Crystal	Space group	System	Theory	Remark	Result
hexagonal lanthanum oxide	P-3m1, #164	nitrogen substituting for oxygen, spin state with total moment 0 μB for defect charge +7 and 1 μB for defect charge +6, metastable form of the defect at charge +7	DD-r²SCAN	it has rearranged away from the named sites; a lower electronic state was found; one charge is never the lowest (negative U); an unsure charge correction; the host also self-traps holes; such barriers missed their lab check, and real ones can be far lower	height of the crossing point above the initial-state minimum in the configuration coordinate diagram, hole capture at q = +6 0.26 eV; E<sub>b</sub> (Marcus), hole capture, q = +6 0.22 eV
alpha-quartz silica	P3<sub>2</sub>21, #154	aluminum substituting for silicon adjacent to a missing oxygen atom, spin state with total moment 0 μB for defect charge +1 and 1 μB for defect charge 0, metastable form of the defect at charge +1	DD-r²SCAN	it has rearranged away from the named sites; one charge is never the lowest (negative U); the carrier changes its orbital on the way; one vibration describes it poorly; such barriers missed their lab check, and real ones can be far lower	height of the crossing point above the initial-state minimum in the configuration coordinate diagram, hole capture at q = 0 0.85 eV; E<sub>b</sub> (Marcus), hole capture, q = 0 0.41 eV